Calculated properties

formula; space group; method; bulk modulus [GPa]; measured
Li3Pd4Be16Al; R3m; r²SCAN; 125; -
ZnSnAs2; No. 112; r2SCAN+rVV10; 65; -
wurtzite InAs; P63mc; r2SCAN+rVV10; 60; InAs (F-43m): bulk modulus = 61 GPa
CdZnI4; No. 110; r2SCAN+rVV10; 12; -
MgZn3Sb4; Pc; r2SCAN+rVV10; 52; -
Ge2Si3As; No. 166; r2SCAN+D4; 54; -
Ge3Se2I2; R-3m; r2SCAN+rVV10; 33; -
NbB2; No. 141; LDA; 318; -